Q: What does r²SCAN+rVV10 give for monoclinic (P21/c) Hf0.5Zr0.5O2 with Ge on 6.25% of the cation sites and Ce on 6.25% of the cation sites (stress-free, one quasi-random Hf14Zr14Ge2Ce2O64 cell)?
A: The Z*(Ge), mean is 4.36 e, the Z*(Hf), mean is 5.19 e, the Z*(Zr), mean is 5.28 e, the Z*(Ce), mean is 5.49 e and the Z*(O), mean is -2.60 e.